Simulation summary

According to r2SCAN meta-GGA, Cd on Ga's site next to a vacancy of N in wurtzite GaN (P63mc) has a lowest energy found relative to the nearest-neighbour configuration for defects 3.23 Å apart in charge state +2 of 0.75 eV, a lowest energy found relative to the nearest-neighbour configuration for defects 3.73 Å apart in charge state +2 of 1.08 eV, a lowest energy found relative to the nearest-neighbour configuration for defects 3.74 Å apart in charge state +2 of 1.14 eV and a lowest energy found relative to the nearest-neighbour configuration for defects 4.54 Å apart in charge state +2 of 1.05 eV.
At the r²SCAN+U level, the (01-12) face of triple perovskite Ba₃NiNb₂O₉ (terminated by a half-occupied layer of O over Ba) shows a surface energy per unit area of 0.96 J/m2.
According to HSE06 hybrid DFT, the (101) face of orthorhombic Tl₂TiO₃ (Pnma) (terminated by Tl over Tl and O, from the bulk band edges) has an electron affinity of 2.25 eV.
According to r2SCAN meta-GGA, the (110) surface of CaCu4In (F-43m) (ending in CaCu2In over 2 Cu) has a workfunction of 3.31 eV.
According to r²SCAN+rVV10, the (10-11) surface of AgSbTe2 (R-3m) (ending in half a plane of Ag over Te) has a workfunction of 4.66 eV.
At the r²SCAN+rVV10 with HSE06 band edges level, a Br-site vacancy in trigonal Nb₃SBr₇ (P3m1) (3d (0.5, 0.5, 0.23), growth limit minimizing the defect's ΔHf) (remark: further charges may be stable) shows an E_form at the VBM (q = +1) of 0.48 eV, an E_form at the VBM (q = 0) of 1.83 eV and an E_form at the VBM (q = -1) of 3.16 eV.
At the r²SCAN on a learned potential's paths level, B migration by the vacancy mechanism in FeB4 (Pnnm) (path: the easiest) shows a diffusion barrier of 1.41 eV.
At the r2SCAN meta-GGA level, the (111) surface of TbCu4Au (F-43m) (ending in Au over Cu and, on the other side, ending in 3 Cu over Tb) shows a mean surface excess energy per unit area of 1.52 J/m2 and a directionally averaged mean tensile surface stress f of 0.8 N/m.
According to PBE0, a Ti–N defect pair (Ti_Hf–Nᵢ) in monoclinic HfO₂ (remark: Ti_Hf–N_i can rearrange into a lower defect) has an ε(3+/2+) − Ev of 1.88 eV, an ε(2+/+) − Ev of 2.28 eV and an ε(+/−) − Ev of 3.05 eV.
According to r²SCAN+rVV10, orthorhombic Sr₂IrC (Immm) has a monolayer strain on release from the crystal of 0.4 %, an interlayer spacing in the crystal of 7.56 angstrom and a shortest interlayer contact of 4.87 angstrom.
At the r2SCAN meta-GGA level, the (0001) face of hexagonal Zr₅CuBi₃ (P6₃/mcm) (terminated by a half-occupied layer of Zr₂Cu over Zr₃Bi₃) shows an outward displacement of the outermost Zr atoms relative to the slab centre of -0.24 angstrom and an outward displacement of the outermost Cu atoms relative to the slab centre of -0.34 angstrom.
At the r²SCAN with HSE06 band edges level, F on S's site in Sr2ScGaS5 (Cmc21) (site 4a at 0 0.35 0.68, in the growth that favours it most) (remark: further charges may be stable) shows an E_form at the VBM (q = +1) of -1.07 eV, an E_form at the VBM (q = 0) of 1.56 eV and an E_form at the VBM (q = -1) of 4.98 eV.
At the HSE06 hybrid DFT level, a random substitutional alloy of ZrTe₁.₅Se₁.₅ (P2₁/m) shows an Ec(k ≈ (0.5, 0, −0.4)) − E_VBM of 0.33 eV, an Ec(k ≈ (0.49, 0.31, −0.32)) − E_VBM of 0.38 eV, an energy gap to the conduction band edge at the zone-boundary point k = (0.5, 0.5, 0) of 0.50 eV, an energy gap to the conduction band edge at the zone-boundary point k = (0, 0, 0.5) of 0.66 eV and an Ec(k ≈ (0.11, 0, −0.3)) − E_VBM of 0.74 eV.
According to r2SCAN meta-GGA, the (101) face of tetragonal BaCuTeF (P4/nmm) (terminated by Te over CuF) has an outward displacement of the outermost Te atoms relative to the slab centre of 0.05 angstrom.
At the HSE06 hybrid DFT level, an In–Sn defect pair (In_Ga–Sn_Ga) in β-Ga₂O₃ shows a binding energy Eb ((In_Ga–Sn_Ga)⁺ from In_Ga⁰ + Sn_Ga⁺, positive if bound) of -0.01 eV.
At the r2SCAN meta-GGA level, the (11-2) face of monoclinic RbGaCr₂O₈ (C2/m) (terminated by O over O and 2 O) shows an energy of occupied surface states above the valence band maximum of 0.36 eV and a tensile surface stress τ averaged over in-plane directions of 0.3 N/m.
According to r2SCAN meta-GGA, a neutral Se vacancy in Pd7Se4 (P21212) (site 2a at 0 0 0.67, Se-rich) has a formation energy before relaxation of 2.25 eV and a change in total magnetic moment of 0.0 μ_B.
According to r2SCAN meta-GGA, the (101) face of triclinic CuWO₄ (terminated by O over O) has an energy of occupied surface states above the valence band maximum of 0.10 eV, a depth of empty surface states below the conduction band minimum of 0.35 eV and a tensile surface stress τ averaged over in-plane directions of 0.4 N/m.
According to r2SCAN meta-GGA, the (110) face of cubic BaGd₂O₄ (Fd-3m) (terminated by a half-occupied layer of Gd over O) has a depth of empty surface states below the conduction band minimum of 1.87 eV and a tensile surface stress τ averaged over in-plane directions of -0.3 N/m.
According to HSE06 hybrid DFT, a B–O defect pair (B_C–O_C) in diamond (C) (remark: shallow levels aren't counted) has a q_max (most positive stable charge) of 1 e and a most negative thermodynamically stable charge state of -2 e.
At the r2SCAN meta-GGA level, the (130) face of monoclinic BaZrSiO₅ (C2/c) (terminated by 2 O over O, from the bulk band edges) shows an E_vac − E_VBM of 6.44 eV.
According to HSE06 hybrid DFT, the (110) face of tetragonal TmVO₄ (I4₁/amd) (terminated by 2 O over TmV, from the bulk band edges) (remark: 4f levels left out) has an E_vac − E_VBM of 9.03 eV.
At the r²SCAN with HSE06 band edges level, Cu-site Pm in cubic Cu₂O (Pn-3m) (at the chemical potential limit most favorable to the defect) (remark: further charges may be stable) shows a defect formation energy at mid-gap of 3.55 eV.
According to HSE06 hybrid DFT, the (001) face of orthorhombic TmFeO₃ (terminated by 2 O over O, from the bulk band edges) (remark: 4f levels left out) has an electron affinity of 2.97 eV.